Computed values

When a neutral vacancy (site 1 of 2) in 4H-Ge (32-atom cell, from the pure elements) is calculated with DFT (PBEsol) (remark: doubtful: it includes the strain energy of another functional's geometry), the formation enthalpy is 2.40 eV.
When L12 Fe3Ni (Pm-3m) is calculated with DFT-LDA, the total magnetic moment per atom is 1.35 μB/atom.
We ran r2SCAN meta-GGA on GeSb2Se2Te2 (R-3m) and found that its DOS within ~0.2 eV of E_F is 0.114 states/eV per atom.
We ran DFT (PBEsol) on the (001) face of Ti2SiGe3 (P2/c) (8.7 Å film) and found that its work function Φ is 4.00 eV.
We ran optB88-vdW on sulfur-site antimony (next to 2 Nb and 1 W) in NbWS2Se2 (Cm) (1 in 12) (remark: doubtful: the average over energy may be far from the value at the Fermi level itself, and can even change the other way) and found that its DOS within ~0.4 eV of E_F is 0.437 states/eV per atom.
We ran DFT-LDA on SiSn (P-6m2) and found that its mean atomic volume is 25.8 Å^3/atom.
We ran PET-MAD-S 1.6 (machine-learned potential) on S substituting for P in MoP (P3m1) (1 in 18) and found that its substitution energy E_sub is 0.49 eV.
When the (0001) face of hcp Cu (10.6 Å film) is calculated with revPBE, the work function Φ is 4.63 eV. Experiment gives Cu (Fm-3m) a work function of 4.6 eV (typical value).